Simulation summary

compound	symmetry	case	theory	result
V7Pt	I4/mmm	(100) surface, 6.3 Å film	DFT (r2SCAN)	work function 4.77 eV
HfPd3Te7Se	P3m1	Pt_Pd defect (site 3 of 3), sublattice concentration 1/9	r2SCAN+rVV10	DOS near EF (about ±0.4 eV) 0.406 states/eV per atom
Hf4Zr3C3N4	Cm	P_C defect (site 2 of 3), sublattice concentration 1/9	DFT (PBEsol)	ΔE_sub 1.11 eV
La2Pt2In	P4/mbm	(100) surface, 7.8 Å film	hybrid DFT (HSE06)	computed Eg 0.00 eV
Zr8Au (1 0 0)	I4/mmm	film thickness 14.3 Å	r2SCAN+SOC	work function 3.41 eV
Re1 S1 Te1	#216	tin dopant on a rhenium site, 1 in 16	B1WC	net spin magnetisation per cell 1 μ_B; largest local spin magnetic moment μ_spin 0.416 μ_B
W2Co3Pt4 (1 0 0)	C2/m	film thickness 12.1 Å	HSEsol	DOS near EF (about ±0.2 eV) 0.276 states/eV per atom; spin polarisation near the Fermi level -36.03 %; largest local spin magnetic moment μ_spin 2.409 μ_B
HgZnSe2 (1 1 0)	I-42d	film thickness 6.3 Å	N12-SX	computed Eg 2.07 eV